Calculated properties

compound & space group & system & method & remark & result \\
\hline
MnInO3 & P63/mmc & Mn 2p3/2 core level & r2SCAN+U & - & binding energy relative to the valence band maximum 642.15 eV \\
Na2CaP2O7 & P-1 & - & r2SCAN & - & gravimetric heat capacity at constant volume (298 K) 0.797 J/g·K \\
cubic Ho₂Sn₂O₇ & Fd3̄m & - & r2SCAN & - & shortest Sn–O bond length 2.05 Å; shortest Ho–O bond length 2.24 Å \\
cubic Ba₂DySbO₆ & Fm3̄m & valence-band holes & r2SCAN+SOC & - & Seebeck coefficient α for a doping density of 1e+18/cm³ at 900 K 848 μV/K; Seebeck coefficient α for a doping density of 1e+19/cm³ at 900 K 650 μV/K; Seebeck coefficient α for a doping density of 1e+20/cm³ at 900 K 452 μV/K; Seebeck coefficient α for a doping density of 1e+21/cm³ at 900 K 253 μV/K \\
δ-NbNi₃ & - & at 600 K & r2SCAN & metallic, and in good metals electrons carry most of the heat; by r2SCAN, their part is 30 W/(m K) at 300 K; the lattice part leaves out scattering by electrons, so may be too high & phonon thermal conductivity (κph) 6.9 W m-1 K-1; kL (no isotope scattering) 7.1 W m-1 K-1; polycrystalline lattice thermal conductivity (100 nm grain size) 5.9 W m-1 K-1; lattice component of thermal diffusivity 2.0 mm²/s; constant-volume volumetric heat capacity ρc_v 3.38 MJ/(m³ K); specific-heat-weighted anharmonic phonon linewidth in percent of frequency 1.4 \\
monoclinic AgOCN & P2₁/m & - & r2SCAN+rVV10 & - & maximum phonon frequency 2344 cm⁻¹; maximum longitudinal phonon frequency at the Gamma point 2344 cm⁻¹ \\
P2TeSe6 & R3 & electrons & r2SCAN+SOC & The undoped crystal's own electrons and holes change the coefficient by 10 μV/K or more up to 10¹⁸ per cm³ at 900 K, and the second set's often at heavier doping and lower temperature too. Those values hang on the gap, and on giving electrons and holes the same relaxation time. r2SCAN usually makes a gap too narrow. HSE06 gives these bands a gap of 1.58 eV & Seebeck coefficient α for a doping density of 1e+18/cm³ at 600 K -698 μV/K; Seebeck coefficient α for a doping density of 1e+19/cm³ at 600 K -500 μV/K; Seebeck coefficient α for a doping density of 1e+20/cm³ at 600 K -303 μV/K; Seebeck coefficient α for a doping density of 1e+21/cm³ at 600 K -122 μV/K \\
CuInSnS4 & Imma & - & r2SCAN & - & strongest IR peak position 219 cm⁻¹; integrated molar absorption coefficient of the strongest IR band 718 km/mol; sum of IR intensities 2181 km/mol; highest polar LO phonon frequency 353 cm⁻¹ \\